Compound	System	Theory	Remark	Isotropic ¹⁷⁷Hf hyperfine coupling a [MHz]	Axial ¹⁷⁷Hf hyperfine coupling b (A∥ = a + 2b) [MHz]
baddeleyite-type HfO2	interstitial Rh, charge +2, spin 1/2, about Ci symmetry, nucleus: Hf with 7 O at 2.02 to 2.29 Å, 4.72 Å from the atom with the most spin, mean of 2 alike	DD-PBE0 on HSE06 geometries	hardly checked against measurements for such a metal; the isotropic part lacks core polarization	6.99	1.28